First-principles data

When MgCdZn2Te4 (magnesium cadmium zinc telluride) (I-42m) is calculated with AMSET without the carriers' screening of phonons (r²SCAN's bands fitted to HSE06's, with spin-orbit coupling), the Seebeck coefficient with 10¹⁹ electrons per cm³ at 900 K by AMSET is -211 μV/K, the rate at which polar phonons scatter electrons in the pure crystal at 900 K is 104.4 per ps, the share of polar phonons in the pure crystal's scattering of electrons at 900 K is 93 % and the conductivity with 10¹⁹ electrons per cm³ at 900 K by AMSET is 117 S/cm. When chalcopyrite CdSiAs2 is calculated with AMSET without the carriers' screening of phonons (r²SCAN's bands fitted to HSE06's, with spin-orbit coupling), the Seebeck coefficient with 10¹⁹ electrons per cm³ at 900 K by AMSET is -374 μV/K, the rate at which polar phonons scatter electrons in the pure crystal at 900 K is 53.9 per ps, the share of polar phonons in the pure crystal's scattering of electrons at 900 K is 86 % and the conductivity with 10¹⁹ electrons per cm³ at 900 K by AMSET is 108 S/cm.